DFT results

Q: What does r2SCAN with a full core hole give for an O atom (neighbours In at 2.13 Å (which has 6 O), In at 2.15 Å (6 O), In at 2.21 Å (6 O), In at 2.46 Å (6 O)) in amorphous In2O3 (defect-free, quenched sample 7, 1 eV broadening, energy scale calibrated to ZnO's measured peak) (remark: such values missed their lab check; a learned potential made the glass)?
A: The X-ray absorption onset E_onset at the O K edge (0.25 Mb criterion) is 531.67 eV, the center of gravity of the O K-edge absorption from 528 to 548 eV is 538.13 eV, the O K-edge XANES peak energy (peak 1 of 3) is 533.4 eV, the O K-edge XAS peak position (peak 2 of 3) is 538.6 eV and the energy position of peak 3 of 3 in the O K-edge absorption spectrum is 543.8 eV.

Task: estimate the r2SCAN with a full core hole result for an O atom (neighbours Ga at 2.00 Å (which has 5 O), Zn at 2.10 Å (4 O), In at 2.14 Å (5 O), In at 2.43 Å (6 O); 1.91 Å from the defect) at an O vacancy (charge +2; the missing O was bonded to 2 In and 2 Ga; nearest metals Ga at 2.0 Å, Ga at 2.3 Å, In at 2.5 Å, In at 2.5 Å and Ga at 3.0 Å) in amorphous InGaZnO₄ generated with a cooling rate of 3 K/ps (remark: such values missed their lab check; a learned potential made the glass).
Answer: O K-edge XAS onset shift vs. the same atom in the defect-free structure 0.04 eV and O K-edge XAS centroid shift vs. the same atom in the defect-free structure -0.03 eV

Q: What does HSE06 on r2SCAN geometries give for an additional Sn atom in organosilicate glass (SiCOH) containing one CH3 group for every three Si (charge q = +2, EF − E_VBM = Eg/2, mean of the per-cell minimum-energy sites) (remark: not checked against measurements; the glass is a bond-switching model)?
A: The solution energy relative to a free Sn atom is 0.15 eV.

Q: What does r²SCAN give for a Znᵢ center in Ga₇AlAs₈ (space group F4̄3m) (ordered alloy) (remark: this charge state isn't settled)?
A: The Bader charge of the Zn atom in charge state 0 is 0.04 e.

Task: estimate the r2SCAN+rVV10 result for the reaction Si-O + H2S → Si-SH + H-O of one molecule with one Si-O bond in fluorosilicate glass (SiOF) with 7% F (modelled as Si36F8O68) (at one 1.59 Å bond picked as typical, with the attacked Si bonded to 1 F and 3 O, and the leaving O to 2 Si at an angle of 153° to the bond, before the molecule comes) (remark: the glass is a bond-switching model).
Answer: q_Bader(attacked Si) 3.28 e and leaving O Bader charge -1.64 e

Q: What does RPBE//rev-vdW-DF2 give for the reaction Rh(EtCp)(cod)* → Rh(cod)* + (EtCp)* on Rh(211) precovered with 7.9 O per nm² (1.78 nm² cell, cod: 1,5-cyclooctadiene) (remark: the reactant is unbound in this method, so this means little)?
A: The activation energy from the adsorbed reactant is 1.50 eV.

Q: What does PBE0-D3(BJ)/SMD//B3LYP-D4 give for HF cleavage of the Si-O bond of Si(CH₂CH₂CF₃)(CH₃)₂-OSiH₃, a cluster model of a silylated oxide or low-k film, in water (with 3 extra explicit water molecules and 1 M etchant, via an associative route) (remark: this method missed its lab check)?
A: The ΔG‡ at 25 °C (maximum rise in G from the reactants or any prior minimum) is 112.9 kJ mol⁻¹ and the decadic logarithm of the Eyring–Polanyi rate per bond in s⁻¹ at 25 °C with etchant at 1 mol dm⁻³ is -7.0.

Task: estimate the ωB97M-V/C-PCM//B3LYP-D4 result for the aqueous cleavage of the W-O bond of WO2(OH)-OWO2OH (a cluster model of WO3) by HBr (3 further explicit waters, etchant at 1 mol/L, its parts already together, an alternative to the lowest path found, a path on which the metal first binds the new group) (remark: this method missed its lab check; the metal has fewer neighbors than in many solids, so may react far more easily than its film; the metal may hold too few waters; ωB97M-V's barriers on metals are below measured ones; forms with a further bridge, which can be much lower, were left out).
Answer: ΔG‡ at 25 °C (maximum rise in G from the reactants or any prior minimum) 65.6 kJ mol⁻¹

Q: What does r2SCAN + T-matrix and Boltzmann transport give for a Cr_Ga center in β-Ga₂O₃ (space group C2/m) (Ga_oct site, q = +1, 2 unpaired electrons, phonon–free-carrier scattering neglected, directional average) (remark: this method missed its lab check on dopants that give free carriers; the defect's scattering is probably a little low; leaves out scattering by the defect's spin or reorientation; the change in the bonds probably reaches beyond the atoms calculated)?
A: The lattice thermal conductivity at 300 K for a defect concentration of 1 × 10¹⁷ cm⁻³ is 18.7 W m-1 K-1, the lattice thermal conductivity at 300 K for a defect concentration of 1 × 10¹⁸ cm⁻³ is 18.7 W m-1 K-1, the κL at 300 K with 1 × 10¹⁹ defects/cm³ is 18.5 W m-1 K-1, the kph (300 K, defect conc. 1e20 cm⁻³) is 16.8 W m-1 K-1 and the κph (T = 300 K, n_def = 1 × 10²¹ cm⁻³) is 11.0 W m-1 K-1.

Task: estimate the PBEsol on HSE06 geometries result for an In_Ga-V_Ga pair in GaN (charge 0, spin 3/2, about Cs symmetry, nucleus: Ga with 4 N at 1.93 to 1.94 Å, 3.91 Å from the atom with the most spin, mean of 2 alike).
Answer: CQ(⁶⁹Ga) 5.99 MHz and spin density integrated over the atom's Voronoi cell 0.002 electrons

Task: estimate the r²SCAN result for interstitial O in amorphous Ga-Zn oxide (Ga:Zn = 1:2) (at a site where it rests at charge 0 as a peroxide ion, with O bonded to Zn at 1.96 Å, Ga at 1.98 Å, and O bonded to Ga at 1.89 Å, Zn at 2.08 Å) (remark: a learned potential made the glass; not checked against measurements, and a related check on crystals missed; the RPA puts such levels lower in energy; one site in one model).
Answer: Ec − ε(0/2-) 1.42 eV

Q: What does HSE06 on r2SCAN geometries give for an O atom (bonded to 4 Zn; 3.85 Å from the defect) at interstitial H (charge +1; as a hydroxyl; nearest metals Zn at 2.3 Å, Ga at 2.5 Å, Ga at 2.6 Å, Zn at 2.7 Å and Ga at 3.1 Å) in amorphous 1:3:6 indium-gallium-zinc oxide (remark: such values missed their lab check; a learned potential made the glass)?
A: The C_Q (e²qQ/h) of ¹⁷O is -1.06 MHz.

Task: estimate the r²SCAN result for F-43m GaAs containing 3.4×10²⁰ cm⁻³ of Zr_Ga defects (1.56% of Ga sites) (periodic dopants in the neutral charge state, lattice vectors of the r2SCAN-relaxed undoped host, spin-orbit effects omitted) (remark: not checked against measurements; dopant states pin the Fermi level, so the carrier count is an estimate).
Answer: Zr character of the CBM 0.1 % and Ec(minority spin) − Ec(majority spin) 0.003 eV

Task: estimate the HSE06 ΔSCF on r2SCAN+rVV10 geometries result for a surface C atom (bonded to 3 C, and to C of the adsorbate; 0.1 Å above the adsorbate-free surface's top heavy atom) beside reacted SiMe3Cl (split into C2H6ClSi (on C) and CH3 (on C)) on bare diamond(100), with symmetric dimers (2×1) (coverage 0.99 per nm²) (remark: its lab check passed, but had no case like this; other products may be lower).
Answer: C 1s binding energy (referenced to the vacuum level of the adsorbate-free surface, calibrated to one measured line) 290.75 eV and C 1s core-level shift with respect to the substrate line -0.25 eV

Task: estimate the TASK on r2SCAN+rVV10 geometries result for a shorted MIM capacitor with a monoclinic (P21/c) Hf₀.₅Zr₀.₅O₂(001) dielectric and Pt(110) electrodes (8 cation planes thick, ordered alloy, clamped to the polar phase's lattice, twofold axis a along the polar phase's long axis, fcc Pt strained to fit the film, abrupt single-domain model) (remark: not checked against measurements; the electrode is strained by up to 5.7%; an electrode reconstructed).
Answer: strength of the electric field in the film perpendicular to its plane 0.0 MV/cm

Task: estimate the r²SCAN result for germanium (space group Fd-3m) with a substitutional vanadium concentration of 1.4×10²¹ atoms/cm³ (3.12 at.%) (periodic dopants in the neutral charge state, undoped r2SCAN lattice vectors, spin-orbit effects omitted, bottom of the conduction band taken at L) (remark: the same calculation in HSE06 missed its lab check; the band edge that is followed isn't the host's outermost in this method).
Answer: computed ΔEg (undoped host, same hole density, jellium background) 0.015 eV

Task: estimate the harmonic transition-state theory on optB88-vdW//rev-vdW-DF2 result for CH₃CH₂OH* dissociation to CH₃CH₂O* + H* on O/Mo(110) with 10.7 O atoms/nm² (in-plane cell area 1.12 nm²) (remark: the same calculation in rev-vdW-DF2 missed its lab check on clean surfaces' barriers; the layer has a lower arrangement that the search missed; any barrier to entering the layer is left out).
Answer: log10 of the reactive sticking coefficient at 300 °C, neglecting site blocking by the layer 0.0

Task: estimate the r2SCAN+rVV10 on r2SCAN geometries result for an excess Co atom in non-crystalline ZrO₂ (charge q = +1, EF − E_VBM = Eg/2, mean of the per-cell minimum-energy sites) (remark: not checked against measurements; a learned potential made the glass).
Answer: solution energy with respect to elemental bulk Co 0.18 eV and solution energy relative to a free Co atom -4.71 eV

Task: estimate the ωB97M-V//ωB97X-D3(BJ) result for the prereaction complex for gas-phase formation of Ta(OH)₂Br₃ and HBr from Ta(OH)Br₄ and H₂O by protonolysis (spin-zero state) (remark: not checked against measurements).
Answer: 298 K enthalpy referenced to the isolated reactants -80.6 kJ mol⁻¹

Task: estimate the HSE06 ΔSCF on r2SCAN geometries result for a C_O-Si_Hf pair in HfZrO₄ (space group Pc) (polar orthorhombic phase, Hf and Zr in alternate (001) planes, charge +2, on the O site with 2 Hf at 2.12 to 2.24 Å and 2 Zr at 2.15 to 2.26 Å, atom: C with 2 O at 1.45 to 1.50 Å, 1 Si at 1.87 Å and 2 Zr at 2.43 to 2.82 Å, part of the defect) (remark: such values missed their lab check).
Answer: C 1s core-level binding energy shift relative to substitutional C on the O site in charge state -2 6.18 eV

Task: estimate the r2SCAN ΔSCF on r2SCAN+rVV10 geometries result for a C atom (bonded to 2 H, C and Zn) of intact adsorbed ZnEt2 on clean (010)-oriented NiSi surface (Pnma convention, b shorter than a and c) (coverage 0.44 × 10¹⁴ cm⁻²) (remark: its lab check passed, but had no case like this; the thin slab distorts; the surface is metastable, as it has a lower form; at best metastable, as a reacted form is lower).
Answer: C 1s binding energy (referenced to the Fermi level, calibrated to one measured line) 283.12 eV

Task: estimate the HSE06 result for an added N atom (bonded to 2 Ga at 1.90 Å, 1 Al at 1.90 Å and 1 Zn at 2.06 Å; 0.9 Å into the amorphous InGaZn4O7 from the interface) at an O vacancy with added N (charge -1; 0.9 Å into the amorphous InGaZn4O7 from the interface) in a stack of non-crystalline Al₂O₃ layer over a non-crystalline InGaZn₄O₇ underlayer (remark: one small model of the interface).
Answer: ground-state intrinsic atomic orbital (IAO) charge on the nitrogen atom -1.09 e

Task: estimate the harmonic transition-state theory on RPBE//rev-vdW-DF2 result for the reaction SiClF3* → SiClF2* + F* on Co/Si-terminated CoSi2(110) (remark: DFT didn't follow the whole path).
Answer: log10 of the reverse rate constant in s⁻¹ at 300 °C, per site at unit coverages -0.4 and reactive sticking coefficient at 300 °C (log10) -16.7

Q: What does HSE06 ΔSCF on r2SCAN geometries give for amorphous 2:1:3 indium-gallium-zinc oxide (defects: none) (remark: such values missed their lab check; a learned potential made the glass)?
A: The shift of the mean BE(O 1s) − BE(In 3d) versus crystalline In₂O₃, maximum over 7 quenched samples is 0.11 eV, the 1σ spread of the change in the mean binding energy difference (O 1s − In 3d) across 7 quenched samples is 0.07 eV, the shift in mean EB(O 1s) − EB(Zn 2p) with respect to crystalline ZnO, mean over 7 quenched samples is -0.35 eV, the change in the average core-level binding-energy difference O 1s minus Zn 2p from crystalline ZnO, minimum among 7 quenched samples is -0.45 eV, the shift of the mean BE(O 1s) − BE(Zn 2p) versus crystalline ZnO, maximum over 7 quenched samples is -0.29 eV and the 1σ spread of the change in the mean binding energy difference (O 1s − Zn 2p) across 7 quenched samples is 0.06 eV.

Q: What does r²SCAN give for a Ga atom (bonded to 5 O; 3.54 Å from the defect) at an O vacancy (charge +2; the missing O was bonded to 2 Ga and 1 Zn; nearest metals Ga at 2.1 Å, Zn at 2.1 Å, Ga at 2.5 Å, Zn at 2.8 Å and Ga at 3.1 Å) in amorphous Ga-Zn oxide (Ga:Zn = 2:1) (remark: such values missed their lab check; a learned potential made the glass; includes a lasting rearrangement of the glass)?
A: The ⁷¹Ga quadrupolar coupling constant C_Q is 31.8 MHz and the η (EFG) is 0.08.

Task: estimate the harmonic transition-state theory on rev-vdW-DF2 result for the reaction Ni(tmeda)(C2H5)Cl* → Ni(tmeda)(C2H4)Cl* + H* on Al-terminated Ni2Al3(10-11) (tmeda: tetramethylethylenediamine) (remark: this method missed its lab check on barriers; further bonds break past the saddle).
Answer: log10 of the reverse rate constant in s⁻¹ at 300 °C, per site at unit coverages 1.8

Q: What does LC-ωPBE-D3(BJ)/SMD//B3LYP-D4 give for the aqueous cleavage of the Al-P bond of AlCl2(H2O)-PH2 (a cluster model of AlP) by HCl (3 further explicit waters, etchant at 1 mol/L, its parts already together, a path on which the metal first binds the new group) (remark: this method missed its lab check; the change with temperature is unreliable; the metal has fewer neighbors than in many solids, so may react far more easily than its film; the metal may hold too few waters; ωB97M-V's barriers on metals are below measured ones)?
A: The lg(k/s⁻¹) per bond from Eyring theory at 80 °C and c(preassociated etchant) = 1 mol/L is 4.9.

Q: What does PBEsol on HSE06 geometries give for Zn on Al's site next to a vacancy of Al in α-Al2O3 (space group R-3c) (charge -2, spin 1, about C1 symmetry, nucleus: Zn with 6 O at 1.93 to 2.20 Å, part of the defect, 3.75 Å from the atom with the most spin) (remark: the isotropic part lacks core polarization)?
A: The a_iso(⁶⁷Zn) is -9.89 MHz and the b(⁶⁷Zn) (hyperfine convention A∥ = a + 2b) is 3.71 MHz.

Task: estimate the RPBE on r2SCAN geometries result for a recoiling F atom in AlF₃ (α-AlF₃, CN = 2 (Al), 176 atoms, 0 K, knock-on ~3° from [0001], 54° from the closest bond, miss distance 0.8 Å to the F atom 4.1 Å in front, one MD run with 15.7 eV PKA energy) (remark: not checked against measurements).
Answer: stored energy of the relaxed damage 5.62 eV

Task: estimate the ωB97X-D3(BJ) result for gaseous W(CO)4(py)⁺ (doublet, cation of: tetracarbonyl(pyridine)tungsten).
Answer: ZPE 3.393 eV

Q: What does rev-vdW-DF2 give for Si₂H₆* decomposition to 2 SiH₃* on the acetylacetonate-covered Ru(0001) surface (1.9 ligands/nm²) (1.59 nm² cell, acac: acetylacetonate) (remark: this method missed its lab check on clean surfaces' barriers; the barrier may be too high, as the path starts above the reactants' lowest state; an earlier saddle may be higher)?
A: The transition-state energy relative to the gas-phase reactant is -3.70 eV.

Q: What does r2SCAN on r2SCAN+rVV10 geometries give for a C atom (in C8H26HfN4; bonded to 3 H and N; one of 8 alike) of reacted Hf(NMe2)4 (turned into C8H26HfN4 (with H2 from the slab, on O)) on AlN(0001), with OH on three in four of the top Al atoms and H2O on the rest (coverage 1.00 per nm²) (remark: the slab has an unscreened polarization field; the surface is metastable, as it has a lower form; other products may be lower)?
A: The initial-state Bader charge of C (no core hole) is 0.39 e, the Bader charge of C with the core hole (hole charge included) is -0.75 e, the number of electrons gained by the adsorbate on core-hole formation from Bader analysis, which overestimates the charge transfer is 0.13 and the spread of initial-state C 1s binding-energy shifts over like sites (maximum minus minimum) is 0.52 eV.